DFT results

[PBEsol (partly with r2SCAN force constants) + T-matrix and Boltzmann transport] cubic diamond (carbon), interstitial O atom, charge-neutral (remark: the same calculation in r2SCAN missed its lab check; from a small supercell, whose images affect the defect strongly): lattice contribution to the thermal conductivity at 300 K with 1 × 10¹⁷ defects per cm³ = 2310 W/(m·K), phonon thermal conductivity at 300 K and a defect density of 1 × 10¹⁸ cm⁻³ = 2260 W/(m·K), phonon thermal conductivity at 300 K and a defect density of 1 × 10¹⁹ cm⁻³ = 1900 W/(m·K), k_ph (300 K, defect conc. 1e20 cm⁻³) = 999 W/(m·K), κ_L at 300 K with 1 × 10²¹ defects/cm³ = 361 W/(m·K)
[r2SCAN-D4/SMD//B3LYP-D4] aqueous cleavage of the Si-O bond of Si-OH at a corner of the cage Si4O6, whose other corners bear H (a cluster model of SiO2) by H3PO4, associative pathway, 3 additional explicit waters, etchant concentration 1 mol/L (remark: this method missed its lab check): complexation free energy at 25 °C (reactant complex minus separated reactants) = 9.2 kJ/mol, ΔG(INT1, adduct) at 25 °C relative to separated reactants = 26.8 kJ/mol, G(TS2) − G(separated reactants) for H transfer at 25 °C = 33.8 kJ/mol, second-intermediate free energy referenced to the free reactants (adduct, 25 °C) = 36.8 kJ/mol, TS3 free energy vs. free reactants (Si-O bond rupture, 25 °C) = 48.0 kJ/mol, free energy of the product complex with respect to the isolated reactants at 25 °C = 28.2 kJ/mol
[rev-vdW-DF2] clean Si(111)-2×2 with adatoms, band of the scissor of PH2 bonded to Si (one mode per cell) at the reacting site after the step PH3(g) → PH2* + H* (at an adatom and the nearest rest atom (bare Si and bare Si)), 1.5 nm² surface cell (remark: the product may have lower forms): harmonic frequency = 1039 cm⁻¹
[ωB97X-D3(BJ)] gaseous Hacac⁻, doublet, anion of: acetylacetone (enol) (remark: more diffuse functions might bind the anion more; the ion is at best metastable): r(O–H) = 1.019 Å
[transition-state theory on rev-vdW-DF2//r2SCAN+rVV10] bare molybdenum(110), reaction MoCl5 → MoCl5* (between the inhibitors) at a full inhibitor layer of 1-octanethiol (bound by OctSH → C8H17S* + ½ H2; 5.9 per nm²), less one molecule per cell,, surface cell area 1.54 nm², p = 10 Pa (remark: not checked against measurements; each molecule is taken to wait as the bound ion; from a constrained structure, not a true saddle; the inhibitors move aside, over an unknown barrier; the reference layer relaxed to a lower form; the top may be a constrained point on the way into the layer; with estimated vibrations): log10 of the reactive sticking probability at 400 °C = -5.9
[transition-state theory on rev-vdW-DF2//r2SCAN+rVV10] a-HfO2 with an OH site density of 6.7 sites/nm², (cyclopentadienyl)tris(dimethylamido)hafnium adsorbed on a full inhibitor layer of acetic acid (bound by AcOH + OH* → C2H3O2* + H2O; 6.7 per nm²), less one molecule per cell,, surface cell area 1.19 nm², p = 10 Pa (remark: not checked against measurements; a better pose may have been missed; one patch of a glass that a learned potential made; with estimated vibrations): log10 of the equilibrium site occupancy (fraction of sites) by the intact molecule at 250 °C, neglecting reactions = -9.4
[LAK on r2SCAN geometries] In-Zn-O in the amorphous phase (In:Zn at. ratio 1:1), Zn atom (bonded to 3 O and 1 H; to 5 O without the defect; 1.76 Å from the defect) at an O vacancy holding one H (charge +1; as H on metal; the missing O was bonded to 1 In and 3 Zn; nearest metals Zn at 1.9 Å, Zn at 2.0 Å, Zn at 2.1 Å, Zn at 2.7 Å and In at 3.0 Å) (remark: such values missed their lab check; a learned potential made the glass; includes a lasting rearrangement of the glass): ⁶⁷Zn C_Q = 16.7 MHz
[PBE0-D3(BJ)//ωB97X-D3(BJ)] electron-attachment-induced cleavage of vapor-phase HfHCl3 into neutral HfCl3 and the atomic hydrogen anion (remark: not checked against measurements): 0 K thermochemical limit for the reaction = 2.54 eV